EuMn2P2 (P-3m1, No. 164) by r²SCAN -> magnetic moment per atom 0.0 μB per atom